Simulation summary

alpha-Al$_{2}$O$_{3}$, germanium atom occupying an aluminum lattice site neighboring a germanium atom occupying an aluminum lattice site, charge +1, spin 1/2, about C3 symmetry, nucleus: Al with 6 O at 1.83 to 2.01 Å, 3.7 Å from the atom with the most spin, mean of 3 alike / r²SCAN on HSE06 geometries (remark: this charge is never the stable one) / quadrupole coupling eQVzz/h of ²⁷Al: 2.56 MHz / net spin on the atom (in its Voronoi cell): 0.002 electrons
wurtzite AlN (space group P6$_{3}$mc), lithium atom occupying an aluminum lattice site neighboring a scandium atom occupying an aluminum lattice site, charge +1, spin 3/2, about Cs symmetry, nucleus: Al with 4 N at 1.87 to 1.89 Å, 3.81 Å from the atom with the most spin, mean of 2 alike / DD-PBE0 on HSE06 geometries / quadrupole coupling eQVzz/h of ²⁷Al: 3.75 MHz / net spin on the atom (in its Voronoi cell): -0.003 electrons